Simulation summary

hydroxylated α-cristobalite SiO2(101) (single silanols, 4.9 OH/nm²), gain peak (mostly the O-H stretch of hydrogen-bonded OH bonded to Si) in the infrared difference spectrum (after less before, reacting groups only, field normal to the surface, 20 cm-1 line width) of the step O-SiMe3* + MoO2Cl2 → O-MoO2Cl* + SiMe3Cl (earlier: SiMe3(NMe2) binds at O-H and loses NMe2 as HNMe2), slab model with a cell area of 1.6 nm² / r2SCAN+rVV10 (remark: such values missed their lab check in r2SCAN+rVV10; the product may have lower forms) / harmonic wavenumber: 3563 cm^-1